4H-SiC(0001) with an overlayer of Al2O3, O atom (bonded to 3 Al at 1.81 to 1.96 Å; 4.8 Å from the defect's centre; 4.0 Å into the amorphous Al2O3 from the interface at the C face (000-1) of 4H-SiC) at an O vacancy (charge 0; 1.8 Å into the amorphous Al2O3 from the interface at the C face (000-1) of 4H-SiC) in a stack; PBEsol ΔSCF on HSE06 geometries (remark: atoms' shifts narrowly missed their lab check; one small model of the interface); ΔEB(O 1s) relative to the same atom in the defect-free system 0.09 eV; O 1s ΔBE, initial-state part (with defect minus without, same atom) 0.08 eV; core-hole screening contribution to the O 1s shift with respect to the same atom in the absence of the defect 0.01 eV